Calculated properties

hydrogenated amorphous silicon carbonitride (SiCN:H) with 39% H (modelled as Si36N22C28H54), reaction Si-CH3 + H2O → Si-OH + CH4 of one molecule with one Si-CH3 bond, at one 1.87 Å bond picked as typical, with the attacked Si bonded to 2 N and 2 C, and the leaving C to 3 H and 1 Si at angles of 110°, 111° and 113° to the bond
functional: r2SCAN on r2SCAN+rVV10 geometries
remark: not checked against measurements; the glass is a bond-switching model
energy of the pre-reaction complex relative to the gas-phase molecule and the bare glass: -0.48 eV

the aqueous equilibrium [Zn(H2O)6]²⁺ + C3H6NO3⁻ ⇌ [Zn(C3H6NO3)(H2O)4]⁺ + 2 H2O, ligand, in any protonation state: L-serinate
functional: PBE0-D3(BJ)/SMD//B3LYP-D4 with no outer waters
remark: the same calculation in ωB97M-V/SMD missed its lab check; the method's mean absolute error on like measurements is 8.8 log units
decadic logarithm of the complexation constant at 25 °C: 12.8

quartz (silica) [P3₂21], N at an interstitial site, charge -2, spin 1/2, about C1 symmetry, nucleus: N with 2 Si at 1.73 to 1.76 Å, part of the defect and with the most spin
functional: DD-PBE0 on HSE06 geometries
remark: this charge is never the stable one
¹⁴N Fermi contact hyperfine constant: 21.8 MHz
dipolar hyperfine coupling T of ¹⁴N (A∥ = A_iso + 2T): 36.1 MHz
quadrupolar coupling constant C_Q for nitrogen-14: 4.65 MHz
N↑ − N↓ in the atom's Voronoi cell: 0.753 electrons

bcc Mo(110) / 3 atomic planes of N-terminated rock-salt TiN(111) / bcc W(110) junction, bottom layer first, 10, 9 and 10 surface cells matched in that order, strain at most 1.1%, close-packed rows parallel
functional: r2SCAN
remark: this method missed its lab check; an idealized interface
Dupré work of adhesion W_A between TiN and the Mo beneath it: 4.15 J/m2
W_a of the upper W/TiN interface: 4.41 J/m2